compound, space group, theory, remark, highest optical phonon frequency at Γ [cm⁻¹]
TlZnFeCr, P4mm, SevenNet-0 (machine-learned potential), not the ground state; without LO-TO splitting, 206
InYN₂, I4₁/amd, DFT-PBE, without LO-TO splitting, 478